| Crystal | Symmetry | System | Theory | Ionization potential [eV] |
|---|---|---|---|---|
| BaSrF2I2(0 1 0) surface | P2_1/m | film thickness 4.6 Å | HSE06@PBE | 7.0 |